Computed values

crystal	symmetry	system	functional	remark	result
clean β-Ga2O3(010) surface	-	N atom (bonded to 2 C and Si, and to Ga of the surface) of intact adsorbed SiMe3(NMe2), areal coverage of 0.73 per square nanometer	HSE06 ΔSCF on r2SCAN+rVV10 geometries	not checked against measurements; the surface is metastable, as it has a lower form	core-level N 1s binding-energy shift (relative to N bonded to 2 C and Si in gaseous SiMe3(NMe2)) 1.90 eV
wurtzite GaN	P63mc	Sc on Ga's site next to a vacancy of N, charge +1, atom: N with 3 Ga at 1.95 Å and 1 Sc at 2.06 Å, 2.1 Å from the defect	HSE06 ΔSCF on r2SCAN geometries	such values missed their lab check	core-level N 1s binding-energy shift (relative to the perfect crystal) 0.08 eV